1. adsorbed layer of Si atoms on Ru(101̄1), 0.93 nm² surface supercell: rev-vdW-DF2 mean reaction energy per adsorbate for forming the adlayer from SiH₄(g) and H₂(g), at 17.3 nm⁻² -1.13 eV, mean reaction energy per adsorbate for forming the adlayer from SiH₄(g) and H₂(g), at 19.4 nm⁻² -1.00 eV
2. C₂H₅* on Ir(111), 1.03 nm² surface supercell: RPBE//rev-vdW-DF2 (remark: a forced packing, past saturation) mean reaction energy per adsorbate for forming the adlayer from CH₄(g) and H₂(g), at 9.7 nm⁻² 3.18 eV
3. CH₃C adsorbed on Al/Sc-terminated Al₃Sc(111), 1.16 nm² surface supercell: optB88-vdW//rev-vdW-DF2 (remark: not checked against measurements; the surface itself rearranges; lies above a mixture of thinner and denser layers in rev-vdW-DF2) mean reaction energy per adsorbate for forming the adlayer from CH₄(g) and H₂(g), at 7.7 nm⁻² 1.96 eV
4. SiCl adlayer on the Si-terminated C49-TiSi₂(021) surface (a < c < b), 1.36 nm² surface supercell: optB88-vdW//rev-vdW-DF2 (remark: not checked against measurements) ΔEf per adsorbate at θ = 0.7 nm⁻² (ref. SiH₄(g), HCl(g), H₂(g)) -1.42 eV, ΔEf per adsorbate at θ = 3.7 nm⁻² (ref. SiH₄(g), HCl(g), H₂(g)) -1.27 eV, ΔEf per adsorbate at θ = 7.4 nm⁻² (ref. SiH₄(g), HCl(g), H₂(g)) -1.25 eV, ΔEf per adsorbate at θ = 8.8 nm⁻² (ref. SiH₄(g), HCl(g), H₂(g)) -1.06 eV, ΔEf per adsorbate at θ = 11.1 nm⁻² (ref. SiH₄(g), HCl(g), H₂(g)) -0.90 eV
5. adlayer of TaCp on Si-terminated TaSi2(10-12), 1.53 nm² surface supercell: r2SCAN+rVV10//rev-vdW-DF2 (remark: not checked against measurements; the surface itself rearranges; a forced packing, past saturation) average formation energy per adsorbate with respect to solid Ta, CH₄ gas and H₂ gas, 5.2 adsorbates/nm² 6.30 eV
6. H adlayer on the Si-terminated CoSi₂(111) surface, 1.12 nm² surface supercell: r2SCAN+rVV10//rev-vdW-DF2 (remark: not checked against measurements) average formation energy per adsorbate with respect to H₂ gas, 0.9 adsorbates/nm² -0.51 eV, average formation energy per adsorbate with respect to H₂ gas, 2.7 adsorbates/nm² -0.56 eV, average formation energy per adsorbate with respect to H₂ gas, 5.4 adsorbates/nm² -0.51 eV, average formation energy per adsorbate with respect to H₂ gas, 10.8 adsorbates/nm² -0.43 eV, average formation energy per adsorbate with respect to H₂ gas, 13.5 adsorbates/nm² -0.40 eV, average formation energy per adsorbate with respect to H₂ gas, 16.1 adsorbates/nm² -0.32 eV
7. adsorbed layer of F atoms on Rh(111), 1.01 nm² surface supercell: RPBE//rev-vdW-DF2 (remark: at best metastable in rev-vdW-DF2; may be far too high, as forms that rebuild the surface were set aside) average formation energy per adsorbate with respect to F₂ gas, 19.9 adsorbates/nm² -1.03 eV
8. Mo/Si-terminated tetragonal MoSi₂(110) surface with an adsorbed SiH₃ layer, 1.25 nm² surface supercell: optB88-vdW//rev-vdW-DF2 (remark: not checked against measurements) mean reaction energy per adsorbate for forming the adlayer from SiH₄(g) and H₂(g), at 6.4 nm⁻² -0.82 eV, mean reaction energy per adsorbate for forming the adlayer from SiH₄(g) and H₂(g), at 7.2 nm⁻² -0.68 eV, mean reaction energy per adsorbate for forming the adlayer from SiH₄(g) and H₂(g), at 8.0 nm⁻² -0.55 eV
9. an adlayer of Cp on Sc/Si-terminated ScSi(010) (axes c < a < b), 1.6 nm² cell: r2SCAN+rVV10//rev-vdW-DF2 (remark: not checked against measurements) mean reaction energy per adsorbate for forming the adlayer from CH₄(g) and H₂(g), at 0.6 nm⁻² 4.65 eV, mean reaction energy per adsorbate for forming the adlayer from CH₄(g) and H₂(g), at 1.9 nm⁻² 4.68 eV, mean reaction energy per adsorbate for forming the adlayer from CH₄(g) and H₂(g), at 2.5 nm⁻² 4.69 eV, mean reaction energy per adsorbate for forming the adlayer from CH₄(g) and H₂(g), at 3.1 nm⁻² 4.83 eV, mean reaction energy per adsorbate for forming the adlayer from CH₄(g) and H₂(g), at 3.8 nm⁻² 5.07 eV, mean reaction energy per adsorbate for forming the adlayer from CH₄(g) and H₂(g), at 4.4 nm⁻² 5.21 eV
10. an adlayer of atomic Br on Si-terminated ZrSi2(021) (axes c < a < b), 0.92 nm² cell: optB88-vdW//rev-vdW-DF2 (remark: not checked against measurements) average formation energy per adsorbate with respect to Br₂ gas, 7.6 adsorbates/nm² -1.75 eV, average formation energy per adsorbate with respect to Br₂ gas, 8.7 adsorbates/nm² -1.66 eV, average formation energy per adsorbate with respect to Br₂ gas, 9.8 adsorbates/nm² -1.60 eV
11. an adlayer of OH on Al-terminated RuAl(100), 1.07 nm² cell: r2SCAN+rVV10//rev-vdW-DF2 (remark: not checked against measurements; at best metastable in rev-vdW-DF2; lies above a mixture of thinner and denser layers in rev-vdW-DF2) mean reaction energy per adsorbate for forming the adlayer from H₂O(g) and H₂(g), at 15.8 nm⁻² -1.14 eV
12. HfSi(210) slab (bulk axes b < c < a) with a layer of O adatoms on its Si-terminated surface, 1.07 nm² surface supercell: r2SCAN+rVV10//rev-vdW-DF2 (remark: not checked against measurements) average formation energy per adsorbate with respect to O₂ gas, 0.9 adsorbates/nm² -4.30 eV, average formation energy per adsorbate with respect to O₂ gas, 3.7 adsorbates/nm² -4.24 eV, average formation energy per adsorbate with respect to O₂ gas, 5.6 adsorbates/nm² -4.24 eV, average formation energy per adsorbate with respect to O₂ gas, 7.5 adsorbates/nm² -4.24 eV, average formation energy per adsorbate with respect to O₂ gas, 9.4 adsorbates/nm² -4.21 eV, average formation energy per adsorbate with respect to O₂ gas, 11.2 adsorbates/nm² -4.18 eV
13. P adlayer on the Si-terminated Mo₃Si(110) surface, 1.35 nm² surface supercell: r2SCAN+rVV10//rev-vdW-DF2 (remark: not checked against measurements) mean reaction energy per adsorbate for forming the adlayer from PH₃(g) and H₂(g), at 0.7 nm⁻² -1.30 eV, mean reaction energy per adsorbate for forming the adlayer from PH₃(g) and H₂(g), at 3.0 nm⁻² -1.31 eV, mean reaction energy per adsorbate for forming the adlayer from PH₃(g) and H₂(g), at 5.9 nm⁻² -1.03 eV, mean reaction energy per adsorbate for forming the adlayer from PH₃(g) and H₂(g), at 8.9 nm⁻² -0.95 eV, mean reaction energy per adsorbate for forming the adlayer from PH₃(g) and H₂(g), at 10.3 nm⁻² -0.84 eV, mean reaction energy per adsorbate for forming the adlayer from PH₃(g) and H₂(g), at 11.8 nm⁻² -0.73 eV
14. an adlayer of CHC on Mo(321), 1.11 nm² cell: rev-vdW-DF2 (remark: a forced packing, past saturation) mean reaction energy per adsorbate for forming the adlayer from CH₄(g) and H₂(g), at 11.7 nm⁻² 2.55 eV
15. acac adlayer on Al/Ir-terminated IrAl(110), 1.79 nm² cell, acac: acetylacetonate: RPBE//rev-vdW-DF2 (remark: not checked against measurements) ΔEf per adsorbate at θ = 3.9 nm⁻² (ref. CH₄(g), H₂O(g), H₂(g)) 7.13 eV, ΔEf per adsorbate at θ = 4.5 nm⁻² (ref. CH₄(g), H₂O(g), H₂(g)) 7.46 eV
16. Si-terminated NbSi₂(101̄2) with an adlayer of SiCl, 1.53 nm² surface supercell: r2SCAN+rVV10//rev-vdW-DF2 (remark: not checked against measurements; the surface itself rearranges; at best metastable in rev-vdW-DF2) ΔEf per adsorbate at θ = 11.1 nm⁻² (ref. SiH₄(g), HCl(g), H₂(g)) -0.93 eV
17. layer of H adatoms on the (110) surface of CoAl with mixed Al-Co termination, 0.91 nm² surface supercell: r2SCAN+rVV10//rev-vdW-DF2 (remark: not checked against measurements; the slab's lower magnetic state isn't used) average formation energy per adsorbate with respect to H₂ gas, 1.1 adsorbates/nm² -0.85 eV, average formation energy per adsorbate with respect to H₂ gas, 4.4 adsorbates/nm² -0.86 eV, average formation energy per adsorbate with respect to H₂ gas, 6.6 adsorbates/nm² -0.82 eV, average formation energy per adsorbate with respect to H₂ gas, 8.8 adsorbates/nm² -0.80 eV, average formation energy per adsorbate with respect to H₂ gas, 13.2 adsorbates/nm² -0.68 eV, average formation energy per adsorbate with respect to H₂ gas, 15.4 adsorbates/nm² -0.64 eV
18. adsorbed layer of O atoms on Pt(111), 1.29 nm² surface supercell: RPBE//rev-vdW-DF2 average formation energy per adsorbate with respect to O₂ gas, 0.8 adsorbates/nm² -0.82 eV, average formation energy per adsorbate with respect to O₂ gas, 2.3 adsorbates/nm² -0.79 eV, average formation energy per adsorbate with respect to O₂ gas, 4.7 adsorbates/nm² -0.65 eV, average formation energy per adsorbate with respect to O₂ gas, 7.0 adsorbates/nm² -0.49 eV, average formation energy per adsorbate with respect to O₂ gas, 9.3 adsorbates/nm² -0.30 eV, average formation energy per adsorbate with respect to O₂ gas, 14.8 adsorbates/nm² 0.27 eV
19. adsorbed layer of F atoms on W(110), 1.14 nm² surface supercell: rev-vdW-DF2 (remark: may be far too high, as forms that rebuild the surface were set aside) average formation energy per adsorbate with respect to F₂ gas, 22.8 adsorbates/nm² -2.99 eV
20. Cl adlayer on the Al-terminated Al₃Ta(110) surface, 1.4 nm² surface supercell: optB88-vdW//rev-vdW-DF2 (remark: not checked against measurements; the surface itself rearranges; may be far too high, as forms that rebuild the surface were set aside) average formation energy per adsorbate with respect to Cl₂ gas, 12.9 adsorbates/nm² -1.79 eV
21. an adlayer of NH2 on Ni(111), 0.85 nm² cell: r2SCAN+rVV10//rev-vdW-DF2 (remark: not checked against measurements; at best metastable in rev-vdW-DF2; its magnetic state may differ from rev-vdW-DF2's) mean reaction energy per adsorbate for forming the adlayer from NH₃(g) and H₂(g), at 14.2 nm⁻² 0.16 eV
22. IrSi(011) (Si termination, axes b < a < c) with a CN adlayer, 1.57 nm² surface supercell: r2SCAN+rVV10//rev-vdW-DF2 (remark: not checked against measurements; the surface itself rearranges) ΔEf per adsorbate at θ = 7.6 nm⁻² (ref. CH₄(g), NH₃(g), H₂(g)) 2.71 eV, ΔEf per adsorbate at θ = 8.3 nm⁻² (ref. CH₄(g), NH₃(g), H₂(g)) 2.81 eV, ΔEf per adsorbate at θ = 11.4 nm⁻² (ref. CH₄(g), NH₃(g), H₂(g)) 3.26 eV
23. an adlayer of CH3O on Ni/Si-terminated NiSi(010) (axes b < a < c), 1.16 nm² cell: optB88-vdW//rev-vdW-DF2 (remark: not checked against measurements) ΔEf per adsorbate at θ = 0.9 nm⁻² (ref. CH₄(g), H₂O(g), H₂(g)) -0.28 eV, ΔEf per adsorbate at θ = 1.7 nm⁻² (ref. CH₄(g), H₂O(g), H₂(g)) -0.29 eV, ΔEf per adsorbate at θ = 3.5 nm⁻² (ref. CH₄(g), H₂O(g), H₂(g)) -0.29 eV, ΔEf per adsorbate at θ = 5.2 nm⁻² (ref. CH₄(g), H₂O(g), H₂(g)) -0.29 eV, ΔEf per adsorbate at θ = 6.9 nm⁻² (ref. CH₄(g), H₂O(g), H₂(g)) -0.25 eV
24. adlayer of CoCp on Co(0001), 0.85 nm² surface supercell: optB88-vdW//rev-vdW-DF2 (remark: not checked against measurements) average formation energy per adsorbate with respect to solid Co, CH₄ gas and H₂ gas, 1.2 adsorbates/nm² 5.10 eV, average formation energy per adsorbate with respect to solid Co, CH₄ gas and H₂ gas, 3.5 adsorbates/nm² 5.18 eV, average formation energy per adsorbate with respect to solid Co, CH₄ gas and H₂ gas, 4.7 adsorbates/nm² 5.66 eV
25. Br adlayer on γ-TiAl (110), Al termination, 1.37 nm² surface supercell: rev-vdW-DF2 (remark: not checked against measurements; the surface itself rearranges) average formation energy per adsorbate with respect to Br₂ gas, 4.4 adsorbates/nm² -1.91 eV, average formation energy per adsorbate with respect to Br₂ gas, 5.8 adsorbates/nm² -1.92 eV, average formation energy per adsorbate with respect to Br₂ gas, 7.3 adsorbates/nm² -1.90 eV
26. atomic Rh overlayer on Si-terminated RhSi(011) in the MnP structure, with axes b < a < c, 1.58 nm² surface supercell: rev-vdW-DF2 (remark: not checked against measurements) E_f per adsorbate at 0.6 nm⁻² (average, referenced to bulk Rh) 0.70 eV
27. Al-terminated Al₃Ti(110) with an adlayer of OH, 1.4 nm² surface supercell: r2SCAN+rVV10//rev-vdW-DF2 (remark: not checked against measurements; the surface itself rearranges; at best metastable in rev-vdW-DF2; may be far too high, as forms that rebuild the surface were set aside) mean reaction energy per adsorbate for forming the adlayer from H₂O(g) and H₂(g), at 17.1 nm⁻² -1.38 eV
28. N adlayer on the Al-terminated NiAl(100) surface, 1.0 nm² surface supercell: rev-vdW-DF2 (remark: not checked against measurements; the surface itself rearranges) average formation energy per adsorbate with respect to N₂ gas, 12.1 adsorbates/nm² -1.51 eV, average formation energy per adsorbate with respect to N₂ gas, 13.1 adsorbates/nm² -1.36 eV
29. Si-terminated Mo₅Si₃(110) with an adlayer of (CH₃)₃CN, 1.01 nm² surface supercell: RPBE//rev-vdW-DF2 (remark: not checked against measurements; the surface itself rearranges; a forced packing, past saturation) ΔEf per adsorbate at θ = 5.0 nm⁻² (ref. CH₄(g), NH₃(g), H₂(g)) 5.37 eV
30. an adlayer of Al(CH3) on Cu(111), 0.9 nm² cell: r2SCAN+rVV10//rev-vdW-DF2 (remark: not checked against measurements) average formation energy per adsorbate with respect to solid Al, CH₄ gas and H₂ gas, 1.1 adsorbates/nm² -0.14 eV, average formation energy per adsorbate with respect to solid Al, CH₄ gas and H₂ gas, 4.4 adsorbates/nm² -0.22 eV, average formation energy per adsorbate with respect to solid Al, CH₄ gas and H₂ gas, 6.7 adsorbates/nm² -0.25 eV, average formation energy per adsorbate with respect to solid Al, CH₄ gas and H₂ gas, 7.8 adsorbates/nm² -0.22 eV, average formation energy per adsorbate with respect to solid Al, CH₄ gas and H₂ gas, 8.9 adsorbates/nm² -0.07 eV, average formation energy per adsorbate with respect to solid Al, CH₄ gas and H₂ gas, 10.0 adsorbates/nm² -0.01 eV
31. an adlayer of atomic Cl on Ru/Si-terminated CsCl-type RuSi(110), 0.97 nm² cell: rev-vdW-DF2 (remark: not checked against measurements) average formation energy per adsorbate with respect to Cl₂ gas, 1.0 adsorbates/nm² -1.63 eV, average formation energy per adsorbate with respect to Cl₂ gas, 3.1 adsorbates/nm² -1.66 eV, average formation energy per adsorbate with respect to Cl₂ gas, 4.1 adsorbates/nm² -1.69 eV, average formation energy per adsorbate with respect to Cl₂ gas, 5.1 adsorbates/nm² -1.66 eV, average formation energy per adsorbate with respect to Cl₂ gas, 6.2 adsorbates/nm² -1.65 eV, average formation energy per adsorbate with respect to Cl₂ gas, 7.2 adsorbates/nm² -1.60 eV
32. adlayer of atomic N on Al-terminated D023-ZrAl3(110), 1.47 nm² surface supercell: rev-vdW-DF2 (remark: not checked against measurements) average formation energy per adsorbate with respect to N₂ gas, 0.7 adsorbates/nm² -1.40 eV, average formation energy per adsorbate with respect to N₂ gas, 2.0 adsorbates/nm² -1.34 eV